rhombohedral CsIF<sub>6</sub> (space group R-3, No. 148)
functional: PET-MAD-S 1.6 (machine-learned potential)
G<sub>VRH</sub>: 8.67 GPa
aggregate Young's modulus Y (VRH): 21.51 GPa
elastic stiffness c11: 32.74 GPa
elastic stiffness c12: 8.29 GPa
elastic stiffness c13: 2.61 GPa
elastic stiffness c33: 32.07 GPa

orthorhombic W<sub>2</sub>NiB<sub>2</sub> (space group Immm, No. 71)
functional: PET-OMAD-S (machine-learned potential)
G<sub>VRH</sub>: 192.4 GPa
aggregate Young's modulus Y (VRH): 479.6 GPa
Poisson's ratio (Hill): 0.246
polycrystalline longitudinal elastic wave velocity v<sub>l</sub>: 6.252 km/s
v<sub>t</sub> (polycrystal): 3.628 km/s
Debye temperature derived from elastic moduli: 553.1 K

Li2CdBr4 (space group P-42m)
functional: MACE-MPA-0 (machine-learned potential)
G<sub>VRH</sub>: 5.38 GPa
aggregate Young's modulus Y (VRH): 14.04 GPa
elastic stiffness c11: 14.69 GPa
elastic stiffness c12: 8.70 GPa
elastic stiffness c13: 11.34 GPa
elastic stiffness c33: 17.89 GPa

orthorhombic Au<sub>2</sub>NiAg<sub>3</sub>In<sub>2</sub> (space group C222, No. 21)
functional: SevenNet-0 (machine-learned potential)
G<sub>VRH</sub>: 10.00 GPa
aggregate Young's modulus Y (VRH): 29.00 GPa
highest Gamma-point phonon wavenumber of the calculated cell: 155.6 cm^-1
ΔH<sub>mix</sub> relative to AuAg<sub>2</sub>In (I-4m2) and AuNi<sub>2</sub>In (I-4m2): 31.31 meV atom⁻¹
Poisson's ratio (Hill): 0.450
polycrystalline longitudinal elastic wave velocity v<sub>l</sub>: 3.088 km/s